Calculated properties

Pt₅PdGe₃ [Amm2, orthorhombic] by HSE06 (remark: doubtful: the cell and its end members may not have kept one structure) => excess enthalpy over a mechanical mixture of P6̄2m Pt₂Ge and P6̄2m Pd₂Ge -21.61 meV per atom